IrRh₂Pt (110) (space group P4/mmm, tetragonal), 3.8 Å thick film by HSEsol+SOC → electronic DOS in a window of about ±0.2 eV centered on the Fermi energy 0.993 states/eV per atom
Ba₂Pt (11-20) (space group R-3m, rhombohedral), 6.8 Å thick film by HSE06 → electronic DOS in a window of about ±0.2 eV centered on the Fermi energy 0.473 states/eV per atom
Sc₄InSnC₂ (11-20) (space group P-6m2, hexagonal), 6.6 Å thick film by r2SCAN (remark: doubtful) → electronic DOS in a window of about ±0.2 eV centered on the Fermi energy 0.287 states/eV per atom
Ba₂MgAu, (110) thin film, thickness t ≈ 8 Å (ordered-cell indices), Ag substitution at the outermost Au sites by HSE06 → electronic DOS in a window of about ±0.2 eV centered on the Fermi energy 0.966 states/eV per atom
La5SnTe4 (space group I4/m), (100) surface, 10.2 Å film by HSE06 (remark: doubtful) → electronic DOS in a window of about ±0.2 eV centered on the Fermi energy 0.395 states/eV per atom
Nb₂Cu (001) (space group P4/nmm, tetragonal), 9.0 Å thick film by vdW-DF-cx → electronic DOS in a window of about ±0.2 eV centered on the Fermi energy 1.095 states/eV per atom
Sr₂PtSn₆ (space group P-3m1, trigonal) by r²SCAN+SOC → electronic DOS in a window of about ±0.2 eV centered on the Fermi energy 0.424 states/eV per atom
Fe₂O₃ (space group R-3c, rhombohedral) by WC → electronic DOS in a window of about ±0.2 eV centered on the Fermi energy 0.771 states/eV per atom, spin polarization around the Fermi energy -99.57 %, largest atomic spin magnetic moment 0.886 μB [experiment: Fe2O3 (α, corundum, R-3c): ordered moment 5 μB (for Fe)]
Ru₄CuAl₅, (110) thin film, roughly 9 Å in thickness, corresponding to a {310} face of the cubic parent by LDA → electronic DOS in a window of about ±0.2 eV centered on the Fermi energy 0.714 states/eV per atom
Sc2Cu2Sn (space group P4/mbm) by HSE12s → electronic DOS in a window of about ±0.2 eV centered on the Fermi energy 0.331 states/eV per atom
TiTaW4 (space group Cmmm) by r2SCAN → electronic DOS in a window of about ±0.2 eV centered on the Fermi energy 0.664 states/eV per atom
Sc₃Ga (311) (space group Pm-3m, cubic), 7.8 Å thick film by HSE06 → electronic DOS in a window of about ±0.2 eV centered on the Fermi energy 0.920 states/eV per atom
NbAuAl (110) (space group I4mm, tetragonal), 8.4 Å thick film by LDA → electronic DOS in a window of about ±0.2 eV centered on the Fermi energy 0.575 states/eV per atom
Nb₅Bi (100) (space group Cmmm, orthorhombic), 9.2 Å thick film by r²SCAN+SOC → electronic DOS in a window of about ±0.2 eV centered on the Fermi energy 0.852 states/eV per atom
NbAu (space group Cmme), (100) surface, 7.2 Å film by PBEsol → electronic DOS in a window of about ±0.2 eV centered on the Fermi energy 0.718 states/eV per atom
CaIrInGa₂Al (001) (space group Pmma, orthorhombic), 21.3 Å thick film by optB88-vdW → electronic DOS in a window of about ±0.2 eV centered on the Fermi energy 0.383 states/eV per atom
Mg₂In₅Bi (100) (space group Pbam, orthorhombic), 16.9 Å thick film by PBEsol → electronic DOS in a window of about ±0.2 eV centered on the Fermi energy 0.426 states/eV per atom
CaRhBi (100) (space group Pnma, orthorhombic), 7.3 Å thick film by r2SCAN → electronic DOS in a window of about ±0.2 eV centered on the Fermi energy 0.469 states/eV per atom
Ca₂Ag₃In₂ (001) (space group C2/m, monoclinic), 19.6 Å thick film by PBEsol → electronic DOS in a window of about ±0.2 eV centered on the Fermi energy 0.550 states/eV per atom
Co₂Ge (001) (space group P4/nmm, tetragonal), 17.5 Å thick film by r2SCAN → electronic DOS in a window of about ±0.2 eV centered on the Fermi energy 0.723 states/eV per atom, spin polarization around the Fermi energy -38.44 %, largest atomic spin magnetic moment 1.641 μB
BiSb₃Te₆ (100) (space group Imm2, orthorhombic), 8.7 Å thick film by HSE12s (remark: doubtful) → electronic DOS in a window of about ±0.2 eV centered on the Fermi energy 0.277 states/eV per atom
BaIn3Bi, (100) film, about 7 Å thick by PBEsol (remark: doubtful) → electronic DOS in a window of about ±0.2 eV centered on the Fermi energy 0.528 states/eV per atom
Ti₂MoMn₃ (110) (space group P4/mmm, tetragonal), 4.2 Å thick film by r2SCAN (remark: doubtful) → electronic DOS in a window of about ±0.2 eV centered on the Fermi energy 1.150 states/eV per atom, spin polarization around the Fermi energy -11.93 %, largest atomic spin magnetic moment 3.269 μB
YFe₂BSi (space group I4mm, tetragonal) by r2SCAN → electronic DOS in a window of about ±0.2 eV centered on the Fermi energy 0.438 states/eV per atom, spin polarization around the Fermi energy 35.53 %, largest atomic spin magnetic moment 2.176 μB
Mg5Hf3 (space group P4/mmm), (110) surface, 11.0 Å film by r2SCAN → electronic DOS in a window of about ±0.2 eV centered on the Fermi energy 0.686 states/eV per atom
Pt5Pd3 (space group P4/mmm) by BEEF-vdW → electronic DOS in a window of about ±0.2 eV centered on the Fermi energy 1.924 states/eV per atom
Nb₈W (110) (space group I4/mmm, tetragonal), 13.8 Å thick film by r²SCAN+SOC → electronic DOS in a window of about ±0.2 eV centered on the Fermi energy 1.221 states/eV per atom
NiAuSn₂ (100) (space group Pmmn, orthorhombic), 7.7 Å thick film by LDA → electronic DOS in a window of about ±0.2 eV centered on the Fermi energy 0.568 states/eV per atom
SrLa2Sn2 (space group P4/mbm), (100) surface, 9.0 Å film by r²SCAN+SOC → electronic DOS in a window of about ±0.2 eV centered on the Fermi energy 0.904 states/eV per atom
Pt5Cu (space group C2/m) by vdW-DF3-opt1 → electronic DOS in a window of about ±0.2 eV centered on the Fermi energy 1.190 states/eV per atom
La₄In₂O (100) (space group I4/mmm, tetragonal), 12.2 Å thick film by r²SCAN+D3(BJ) → electronic DOS in a window of about ±0.2 eV centered on the Fermi energy 0.842 states/eV per atom
Zr₂PdGe₂ (100) (space group P4/mbm, tetragonal), 13.2 Å thick film by r2SCAN → electronic DOS in a window of about ±0.2 eV centered on the Fermi energy 0.572 states/eV per atom